alpha-Zn3(PO4)2 (C2/c) / DFT (r2SCAN) / number of 3d electrons per zinc atom in filled states 9.9 / centre of gravity of the occupied Zn 3d states with respect to the top of the valence band -4.03 eV / number of 3p electrons per phosphorus atom in filled states 1.0 / centre of gravity of the occupied P 3p states with respect to the top of the valence band -5.16 eV / number of 2p electrons per oxygen atom in filled states 5.2 / centre of gravity of the occupied O 2p states with respect to the top of the valence band -3.03 eV
Laves phase U2Fe3Ge (P63/mmc) / DFT (r2SCAN) / number of 4s electrons per germanium atom in filled states 1.2 / mean energy of the filled germanium 4s states measured from the Fermi level -9.43 eV / number of 4p electrons per germanium atom in filled states 2.9 / mean energy of the filled germanium 4p states measured from the Fermi level -3.51 eV
USnO (P4/nmm) / DFT (r2SCAN) / number of 5p electrons per tin atom in filled states 2.6 / mean energy of the filled tin 5p states measured from the Fermi level -2.58 eV / number of 2p electrons per oxygen atom in filled states 4.6 / mean energy of the filled oxygen 2p states measured from the Fermi level -6.08 eV
La2Ni4As3P (P-4m2) / DFT (r2SCAN) / number of 5d electrons per lanthanum atom in filled states 2.3 / mean energy of the filled lanthanum 5d states measured from the Fermi level -3.31 eV / number of 4f electrons per lanthanum atom in filled states 0.2 / mean energy of the filled lanthanum 4f states measured from the Fermi level -2.06 eV / number of 3d electrons per nickel atom in filled states 8.9 / mean energy of the filled nickel 3d states measured from the Fermi level -2.10 eV
CrV2Te4 (Cm) / DFT (r2SCAN) / number of 3d electrons per chromium atom in filled states 4.9 / mean energy of the filled chromium 3d states measured from the Fermi level -2.24 eV / number of 3d electrons per vanadium atom in filled states 3.8 / mean energy of the filled vanadium 3d states measured from the Fermi level -1.53 eV / number of 5s electrons per tellurium atom in filled states 1.8 / mean energy of the filled tellurium 5s states measured from the Fermi level -11.41 eV
Ti2VZnC (P4/mmm) / DFT (r2SCAN) / number of 3d electrons per titanium atom in filled states 3.0 / mean energy of the filled titanium 3d states measured from the Fermi level -2.01 eV / number of 3d electrons per vanadium atom in filled states 3.9 / mean energy of the filled vanadium 3d states measured from the Fermi level -1.82 eV / number of 3d electrons per zinc atom in filled states 9.9 / mean energy of the filled zinc 3d states measured from the Fermi level -6.96 eV
LaAu4As (F-43m) / DFT (r2SCAN) / number of 4s electrons per arsenic atom in filled states 1.8 / mean energy of the filled arsenic 4s states measured from the Fermi level -10.35 eV / number of 4p electrons per arsenic atom in filled states 3.8 / mean energy of the filled arsenic 4p states measured from the Fermi level -2.40 eV
CsSb2F11 (P21/c) / DFT (r2SCAN) / number of 5p electrons per cesium atom in filled states 6.0 / centre of gravity of the occupied Cs 5p states with respect to the top of the valence band -2.92 eV / number of 5s electrons per antimony atom in filled states 0.6 / centre of gravity of the occupied Sb 5s states with respect to the top of the valence band -6.62 eV / number of 5p electrons per antimony atom in filled states 0.8 / centre of gravity of the occupied Sb 5p states with respect to the top of the valence band -3.30 eV
RbMn4S8 (R-3m) / DFT (r2SCAN) / number of 4p electrons per rubidium atom in filled states 6.0 / mean energy of the filled rubidium 4p states measured from the Fermi level -11.52 eV / number of 3d electrons per manganese atom in filled states 5.3 / mean energy of the filled manganese 3d states measured from the Fermi level -3.92 eV / number of 3p electrons per sulfur atom in filled states 4.7 / mean energy of the filled sulfur 3p states measured from the Fermi level -3.60 eV
C8H20Cl2N2O3Pt (P-1) / r²SCAN+rVV10 / number of 2p electrons per nitrogen atom in filled states 3.7 / centre of gravity of the occupied N 2p states with respect to the top of the valence band -5.69 eV / number of 1s electrons per hydrogen atom in filled states 0.6 / centre of gravity of the occupied H 1s states with respect to the top of the valence band -4.90 eV / number of 5d electrons per platinum atom in filled states 7.9 / centre of gravity of the occupied Pt 5d states with respect to the top of the valence band -3.13 eV
MgMn2Te4 (Fd-3m) / r²SCAN+rVV10 / number of 3d electrons per manganese atom in filled states 5.4 / mean energy of the filled manganese 3d states measured from the Fermi level -3.55 eV / number of 5s electrons per tellurium atom in filled states 1.9 / mean energy of the filled tellurium 5s states measured from the Fermi level -11.15 eV / number of 5p electrons per tellurium atom in filled states 4.8 / mean energy of the filled tellurium 5p states measured from the Fermi level -2.71 eV
Cu4ZnIn (F-43m) / DFT (r2SCAN) / number of 3d electrons per copper atom in filled states 9.8 / mean energy of the filled copper 3d states measured from the Fermi level -3.06 eV / number of 3d electrons per zinc atom in filled states 10 / mean energy of the filled zinc 3d states measured from the Fermi level -7.50 eV / number of 5s electrons per indium atom in filled states 1.4 / mean energy of the filled indium 5s states measured from the Fermi level -5.98 eV
ZnGa3 (P4/mmm) / DFT (r2SCAN) / number of 3d electrons per zinc atom in filled states 10 / mean energy of the filled zinc 3d states measured from the Fermi level -7.73 eV / number of 4s electrons per gallium atom in filled states 1.2 / mean energy of the filled gallium 4s states measured from the Fermi level -5.69 eV / number of 4p electrons per gallium atom in filled states 2.1 / mean energy of the filled gallium 4p states measured from the Fermi level -4.34 eV
FeNiP (P-62m) / DFT (r2SCAN) / number of 3d electrons per iron atom in filled states 6.9 / mean energy of the filled iron 3d states measured from the Fermi level -2.63 eV / number of 3d electrons per nickel atom in filled states 8.8 / mean energy of the filled nickel 3d states measured from the Fermi level -2.26 eV / number of 3p electrons per phosphorus atom in filled states 3.8 / mean energy of the filled phosphorus 3p states measured from the Fermi level -5.74 eV
TaNi7Pt4 (P-1) / DFT (r2SCAN) / number of 5d electrons per tantalum atom in filled states 4.0 / mean energy of the filled tantalum 5d states measured from the Fermi level -3.77 eV / number of 3d electrons per nickel atom in filled states 8.8 / mean energy of the filled nickel 3d states measured from the Fermi level -2.03 eV / number of 5d electrons per platinum atom in filled states 9.0 / mean energy of the filled platinum 5d states measured from the Fermi level -3.92 eV
YZrSi2 (Amm2) / DFT (r2SCAN) / number of 4d electrons per yttrium atom in filled states 2.4 / mean energy of the filled yttrium 4d states measured from the Fermi level -2.32 eV / number of 4d electrons per zirconium atom in filled states 3.1 / mean energy of the filled zirconium 4d states measured from the Fermi level -1.91 eV / number of 3p electrons per silicon atom in filled states 2.9 / mean energy of the filled silicon 3p states measured from the Fermi level -3.28 eV
La6As2PS3 (C2/m) / r²SCAN+rVV10 / number of 5d electrons per lanthanum atom in filled states 2.0 / number of 4f electrons per lanthanum atom in filled states 0.2 / mean energy of the filled lanthanum 4f states measured from the Fermi level -2.41 eV / number of 4s electrons per arsenic atom in filled states 1.4 / mean energy of the filled arsenic 4s states measured from the Fermi level -10.49 eV / number of 4p electrons per arsenic atom in filled states 3.7
Cu6RhF12 (R-3) / r²SCAN+U / number of 3d electrons per copper atom in filled states 9.5 / mean energy of the filled copper 3d states measured from the Fermi level -2.90 eV / number of 4d electrons per rhodium atom in filled states 7.1 / mean energy of the filled rhodium 4d states measured from the Fermi level -3.20 eV / number of 2p electrons per fluorine atom in filled states 5.7 / mean energy of the filled fluorine 2p states measured from the Fermi level -6.11 eV
La2PtIn3 (P63/mmc) / DFT (r2SCAN) / number of 5s electrons per indium atom in filled states 1.1 / mean energy of the filled indium 5s states measured from the Fermi level -5.82 eV / number of 5p electrons per indium atom in filled states 2.1 / mean energy of the filled indium 5p states measured from the Fermi level -2.74 eV
FrPd2Sb (Pmmn) / r²SCAN+rVV10 / number of 4d electrons per palladium atom in filled states 9.4 / mean energy of the filled palladium 4d states measured from the Fermi level -2.85 eV / number of 5s electrons per antimony atom in filled states 1.6 / mean energy of the filled antimony 5s states measured from the Fermi level -9.95 eV / number of 5p electrons per antimony atom in filled states 3.6 / mean energy of the filled antimony 5p states measured from the Fermi level -3.23 eV
La3RhSn3 (C2/m) / DFT (r2SCAN) / number of 5s electrons per tin atom in filled states 1.3 / mean energy of the filled tin 5s states measured from the Fermi level -7.35 eV / number of 5p electrons per tin atom in filled states 2.7 / mean energy of the filled tin 5p states measured from the Fermi level -2.17 eV
La2ZnSi (Fm-3m) / DFT (r2SCAN) / number of 3p electrons per silicon atom in filled states 2.9 / mean energy of the filled silicon 3p states measured from the Fermi level -1.92 eV
RuIrPd (P3m1) / DFT (r2SCAN) / number of 4d electrons per ruthenium atom in filled states 7.1 / mean energy of the filled ruthenium 4d states measured from the Fermi level -3.38 eV / number of 5d electrons per iridium atom in filled states 7.8 / mean energy of the filled iridium 5d states measured from the Fermi level -3.66 eV / number of 4d electrons per palladium atom in filled states 9.2 / mean energy of the filled palladium 4d states measured from the Fermi level -2.84 eV
TmRhB4 (Pbam) / DFT (r2SCAN) / number of 5d electrons per thulium atom in filled states 2.0 / mean energy of the filled thulium 5d states measured from the Fermi level -4.65 eV / number of 4d electrons per rhodium atom in filled states 7.9 / mean energy of the filled rhodium 4d states measured from the Fermi level -4.02 eV / number of 2p electrons per boron atom in filled states 2.5 / mean energy of the filled boron 2p states measured from the Fermi level -4.99 eV
NaAcNbN3 (C2/c) / DFT (r2SCAN) / number of 2p electrons per nitrogen atom in filled states 4.1 / centre of gravity of the occupied N 2p states with respect to the top of the valence band -2.12 eV
C9H5N2NiS2 (C2/c) / r²SCAN+rVV10 / number of 3d electrons per nickel atom in filled states 8.5 / centre of gravity of the occupied Ni 3d states with respect to the top of the valence band -2.74 eV / number of 2p electrons per carbon atom in filled states 2.6 / centre of gravity of the occupied C 2p states with respect to the top of the valence band -5.78 eV / number of 2p electrons per nitrogen atom in filled states 3.5 / centre of gravity of the occupied N 2p states with respect to the top of the valence band -4.21 eV
HfTaCN (R3m) / DFT (r2SCAN) / number of 5d electrons per hafnium atom in filled states 2.4 / mean energy of the filled hafnium 5d states measured from the Fermi level -4.56 eV / number of 5d electrons per tantalum atom in filled states 3.3 / mean energy of the filled tantalum 5d states measured from the Fermi level -4.42 eV / number of 2p electrons per carbon atom in filled states 3.3 / mean energy of the filled carbon 2p states measured from the Fermi level -4.75 eV
Na3Ta2NbN6 (C2/m) / DFT (r2SCAN) / number of 5d electrons per tantalum atom in filled states 2.6 / centre of gravity of the occupied Ta 5d states with respect to the top of the valence band -3.85 eV / number of 4d electrons per niobium atom in filled states 2.8 / centre of gravity of the occupied Nb 4d states with respect to the top of the valence band -3.85 eV / number of 2p electrons per nitrogen atom in filled states 4.2 / centre of gravity of the occupied N 2p states with respect to the top of the valence band -2.70 eV
Cr2O3 (R-3c) / r²SCAN+U / number of 3d electrons per chromium atom in filled states 4.1 / centre of gravity of the occupied Cr 3d states with respect to the top of the valence band -2.16 eV / number of 2p electrons per oxygen atom in filled states 5.0 / centre of gravity of the occupied O 2p states with respect to the top of the valence band -3.64 eV
RbKH2Br4 (I422) / r²SCAN+rVV10 / number of 4p electrons per rubidium atom in filled states 6.0 / centre of gravity of the occupied Rb 4p states with respect to the top of the valence band -8.85 eV / number of 3p electrons per potassium atom in filled states 6.0 / centre of gravity of the occupied K 3p states with respect to the top of the valence band -11.95 eV / number of 1s electrons per hydrogen atom in filled states 0.6 / centre of gravity of the occupied H 1s states with respect to the top of the valence band -4.51 eV
AuSbF6 (P-1) / DFT (r2SCAN) / number of 5d electrons per gold atom in filled states 9.7 / centre of gravity of the occupied Au 5d states with respect to the top of the valence band -0.75 eV / number of 5s electrons per antimony atom in filled states 0.6 / centre of gravity of the occupied Sb 5s states with respect to the top of the valence band -9.80 eV / number of 5p electrons per antimony atom in filled states 0.8 / centre of gravity of the occupied Sb 5p states with respect to the top of the valence band -6.51 eV
C2H4K2N2O5 (P21/c) / r²SCAN+rVV10 / number of 3p electrons per potassium atom in filled states 6.0 / centre of gravity of the occupied K 3p states with respect to the top of the valence band -12.09 eV / number of 2p electrons per carbon atom in filled states 2.3 / centre of gravity of the occupied C 2p states with respect to the top of the valence band -6.39 eV / number of 2p electrons per oxygen atom in filled states 4.7 / centre of gravity of the occupied O 2p states with respect to the top of the valence band -3.54 eV